Simulation summary

## Pd₂Te₂SeS [P3m1]
HISS results
density of states within about 0.2 eV of the Fermi level: 0.271 states/eV per atom

## Zn₃Hg₄STe₆ [Cm]
GGA-PBEsol results
volume: 30 Å³/atom

## Ta₃Ru₄Al [R3̄m], (112̄0) facet, film 6.6 angstroms in thickness
GGA-PBEsol results
surface energy: 2.5 J/m2

## SrMn₂F₆ [C2/m], (010) facet, film 4.1 angstroms in thickness
HSE results
remark: not the ground state
largest spin moment on one atom: 4.293 μB

## NiSi2 [Fm-3m], Rh substituting for Ni, 1 in 8
r²SCAN+rVV10 results
substitution energy: -0.5 eV

## Y₂Ni₃ZnGa₄ [P4̄m2], Zn_Ni⁰ center (4-fold site), 30-atom supercell, elemental reference states
GGA-PBEsol results
defect formation energy: 0.0 eV

## Mg3Cd2Zn3O8 [Cm]
HSE results
theoretical widest gap near the Fermi level: 2.134 eV
theoretical gap between filled and empty levels: 2.134 eV

## mixed-valence perovskite CsAuBr₃, (100) facet, film 15.3 angstroms in thickness
GGA-PBEsol results
electron affinity: 5.2 eV

## Pd₂CuIn [P3m1], (112̄0) facet, film 8.7 angstroms in thickness
HISS results
density of states within about 0.2 eV of the Fermi level: 0.313 states/eV per atom

## Ba₂LaNbO₆ [C2/m], Pb_Nb center, substitution level 1/4
DFT-LDA results
net spin moment of the cell: 1 μB
largest spin moment on one atom: 0.118 μB

## Cd2ZnSSe2 [P3m1], Al substituting for Zn, 1 in 4
GGA-PBEsol results
theoretical widest gap near the Fermi level: 0.567 eV
theoretical gap between filled and empty levels: 0.000 eV

## Mn₂Fe₄CoNi₅ [Pmm2]
GGA-PBEsol results
lattice constant a: 2.449 Å
lattice constant b: 3.516 Å
lattice constant c: 14.73 Å
density: 8.978 g/cm³
mean distance to the nearest neighbour: 2.429 Å
mean distance from Ni to its 12 nearest neighbours: 2.466 Å

## RhTeBr [P3m1], two-dimensional crystal, 2 layers thick
r²SCAN+D3(BJ) results
mean distance to the nearest neighbour: 2.598 Å
mean spacing of the layers: 6.293 Å

## Pb4SSe3 [C2/m]
GGA-PBEsol results
volume: 28 Å³/atom

## NaFeP [P4/nmm], (101) facet, film 9.8 angstroms in thickness
r²SCAN results
remark: doubtful
work function: 3.8 eV

## LaYIrGa [Amm2], (010) facet, film 10.4 angstroms in thickness
GGA-PBEsol results
work function: 3.0 eV